crystal & space group & method & theoretical energy gap [eV] \\
\hline
C$_{18}$H$_8$N$_5$S$_2$ & No. 11 & HSE06 & 0.00 \\